We ran DFT-HSE06 on a copper interstitial defect complexed with substitutional indium on the hafnium site in m-hafnium(IV) oxide (charge +1, spin 1/2, about C1 symmetry, nucleus: Hf with 7 O at 2.04 to 2.25 Å, 3.78 Å from the atom with the most spin) (remark: hardly checked against measurements for such a metal; the isotropic part lacks core polarization) and found that its smallest-magnitude principal value of the ¹⁷⁷Hf hyperfine tensor is 2.26 MHz, its ¹⁷⁷Hf A-tensor eigenvalue of intermediate magnitude is 2.30 MHz and its largest-magnitude principal value of the ¹⁷⁷Hf hyperfine tensor is 4.43 MHz.